Calculated properties

When a missing S atom (v_S) in ordered CuInSe₀.₅S₁.₅ (C2, No. 5) (growth environment most conducive to this defect, lattice site 4c (0.25, 0.74, 0.72)) is calculated with r²SCAN with HSE06 band edges, the formation energy with the Fermi level at midgap is 1.08 eV. We ran r²SCAN+rVV10 on MgCd3Se4 (P-43m) and found that its E_hull is 8 meV atom⁻¹, its atomisation energy per atom is 2.98 eV/atom and its D_calc is 5.06 g/cm³. When the (100) face of AgCa₃Ni (P2₁/m, No. 11) (terminated by Ag over Ca) is calculated with r²SCAN, the specific surface energy is 0.6 J m⁻². When migration of the In_Ta–v_Ta pair in rock-salt CTa is calculated with r²SCAN, the 3D migration barrier is 5.28 eV and the energy at the top of the highest solute-atom jump is 1.61 eV. When the (110) face of O₁₆Sn₇Ti (Immm, No. 71) (terminated by 4 O over 4 Sn, from the bulk band edges) is calculated with r²SCAN, the ionization potential (IP) is 8.4 eV. We ran r²SCAN with HSE06 band edges on a Ti atom occupying a Ta lattice site (Ti_Ta) in double perovskite Ba₂O₆TaY (Fm3̄m, No. 225) (remark: The perfect crystal gains by a distortion that a defect or a carrier set off in another calculation, so it is probably unstable at 0 K, and these numbers are for the undistorted form) and found that its transition level ε(0/1+) measured from the VBM is 0.82 eV, its transition level ε(0/1+) measured down from the CBM is 4.14 eV, its transition level ε(1−/0) measured from the VBM is 0.93 eV, its transition level ε(1−/0) measured down from the CBM is 4.04 eV, its transition level ε(2−/1−) measured from the VBM is 4.86 eV and its transition level ε(2−/1−) measured down from the CBM is 0.10 eV. We ran r²SCAN+rVV10 on the (001) face of NSbZn (Cm, No. 8) (terminated by N over N and Sb and, on the other side, terminated by Sb over Zn, Zn, Sb and N) and found that its average isotropic surface stress (positive = tensile) is 0.1 N/m. When a S atom occupying an O lattice site (S_O) in GeO₆Se₂ (Pa3̄, No. 205) is calculated with DD-RSH-CAM (remark: further charges may be stable), the transition level ε(2−/1−) measured from the VBM is 6.22 eV and the transition level ε(2−/1−) measured down from the CBM is 0.73 eV. When a Mn atom occupying an In lattice site (Mn_In) in zinc-blende AsIn is calculated with r²SCAN+rVV10 with HSE06 band edges, the transition level ε(1−/0) measured from the VBM is 0.16 eV and the transition level ε(1−/0) measured down from the CBM is 0.27 eV. In experiments on AsIn (F-43m), the defect level above the valence band is 23 meV (for Mn, acceptor, InMnAs alloy film, acceptor concentration up to 1.0e18 cm-3). When the (110) face of popovite (As₂Cu₅O₁₀) (terminated by CuO over O) is calculated with r²SCAN, the change in distance of the outermost O atoms from the slab midplane on relaxation is 0.18 Å and the change in distance of the outermost Cu atoms from the slab midplane on relaxation is -0.38 Å. When a missing Ag atom (v_Ag) in Ag₂CdS₂Se₂Sn (Fmm2, No. 42) is calculated with HSE, the transition level ε(1−/0) measured from the VBM is 0.05 eV and the transition level ε(1−/0) measured down from the CBM is 0.86 eV. We ran r²SCAN with HSE06 band edges on a Nb atom occupying a Te lattice site (Nb_Te) in Cu₁₀S₁₃Te₄ (Cm, No. 8) (Wyckoff site 2a, (x, y, z) = (0.7, 0, 0.47), atomic chemical potentials minimizing the defect formation energy) (remark: further charges may be stable) and found that its formation energy with the Fermi level at midgap is 2.46 eV.